Crystal & System & Method & Remark & Log10 of the uptake rate on NH-covered TiN over that on SiOCH (150 °C) & Log10 of the uptake rate on NH-covered TiN over that on SiOCH (250 °C) & Log10 of the uptake rate on NH-covered TiN over that on SiOCH (350 °C) \\
\hline
TiN(111), with a full layer of NH in the places of the next N versus methylated amorphous SiO2 (a model of SiOCH), with 2.8 Si-CH3 and 1.4 OH per nm² & initial uptake of bis(ethylcyclopentadienyl)ruthenium after the inhibitor (dimethylamino)trimethylsilane (100 Pa; a full layer wherever it stays), precursor pressure of 10 Pa & transition-state theory on r2SCAN+rVV10 (no better than guessing on published processes) & this method missed its lab check on sticking probabilities; first steps on ideal surfaces, not a film's selectivity; one patch of a glass that a learned potential made; the slab may have a lower form; this approach missed its lab check on selectivity; uptake on NH-covered TiN may be too low & -0.6 & -1.3 & -1.5 \\